| formula | symmetry | case | functional | remark | surface energy [J/m²] | expt. |
|---|---|---|---|---|---|---|
| M'-type yttrium tantalate | - | (010) slab, 11.1-Å-thick slab | PBEsol | doubtful: it includes the strain energy of another functional's geometry | 0.83 | - |
| rock-salt aluminum nitride | - | (001) slab, 22.2-Å-thick slab | PBE | doubtful: it includes the strain energy of another functional's geometry | 1.25 | - |
| perovskite MgGeO3 | Pnma | (001) surface, 7.4 Å film | r2SCAN | - | 1.55 | - |
| alpha-zirconium | - | (11-20) slab, 9.6-Å-thick slab | LDA | doubtful: it includes the strain energy of another functional's geometry | 1.92 | Zr (α (hcp), P63/mmc): mean surface energy = 1.9 J/m² |
| 3C-silver | - | (111) slab, 14.4-Å-thick slab | AM05 | doubtful: it includes the strain energy of another functional's geometry | 0.86 | Ag (Fm-3m): mean surface energy = 1.12 J/m² (solid at melting point) |
| Ge1 Ni4 Si1 | Pmn21 | (010) slab, 10.0-Å-thick slab | PBEsol | - | 2.17 | - |
| wurtzite copper(I) chloride | - | (11-20) slab, 5.7-Å-thick slab | PBE+D3(BJ) | doubtful: it includes the strain energy of another functional's geometry | 0.15 | - |
| NiSi (nickel monosilicide) | Pmmn | (010) slab, 4.9-Å-thick slab | r2SCAN+rVV10 | doubtful: it includes the strain energy of another functional's geometry | 2.06 | - |
| FeSb2 (iron diantimonide) | Pnnm | (001) slab, 4.7-Å-thick slab | PBEsol | doubtful | 1.12 | - |
| hcp lutetium | - | (11-20) slab, 7.0-Å-thick slab | SevenNet-l3i5 (machine-learned potential) | - | 0.75 | - |
| Ge1 Pt2 Si1 | Pmn21 | (100) slab, 5.4-Å-thick slab | r2SCAN | - | 1.39 | - |
| HfN | P63/mmc | (10-10) surface, 10.9 Å film | PBE | - | 2.08 | - |
| Nb1 O4 Ti1 | Cmmm | (100) slab, 13.4-Å-thick slab | PBE | - | 0.54 | - |
| Li5 Sn2 | R-3m | (0001) slab, 19.8-Å-thick slab | PBE | - | 0.72 | - |
| B1 C1 Sc1 | P63/mmc | (11-20) slab, 5.8-Å-thick slab | PET-OMat-S (machine-learned potential) | - | 1.99 | - |
| PtNi4 | C2/m | (100) surface, 7.2 Å film | EAM (force field) | - | 2.28 | - |
| Ag1 Au1 Pd2 Sn2 | P-3m1 | (10-10) slab, 8.0-Å-thick slab | SevenNet-0 (machine-learned potential) | doubtful: the cells may differ in a second way, such as a distortion that only some of them made, so their differences needn't come from the stated change | 0.51 | - |
| C1 Hf1 N2 Zr2 | Imm2 | (010) slab, 4.6-Å-thick slab | PBE | doubtful: it includes the strain energy of another functional's geometry | 1.59 | - |
| Ge1 Ru1 | Pm-3m | (110) slab, 8.5-Å-thick slab | rev-vdW-DF2 | doubtful: it includes the strain energy of another functional's geometry | 1.40 | - |
| InBi (indium bismuthide) | P4/nmm | (001) slab, 5.0-Å-thick slab | LDA | doubtful: it includes the strain energy of another functional's geometry | 0.36 | - |
| Mg1 O2 Zn1 | P4/mmm | (110) slab, 17.0-Å-thick slab | LDA | doubtful: it includes the strain energy of another functional's geometry | 1.07 | - |
| Hf3 O8 Zr1 | Cmmm | (010) slab, 10.4-Å-thick slab | LDA | doubtful: it includes the strain energy of another functional's geometry | 1.40 | - |
| ScPO4 (scandium phosphate) | I-4 | (100) slab, 11.4-Å-thick slab | r2SCAN | - | 0.93 | - |
| tetragonal Ba122 | I4/mmm | (101) slab, 3.8-Å-thick slab | CHGNet 0.3.0 (machine-learned potential) | - | 0.61 | - |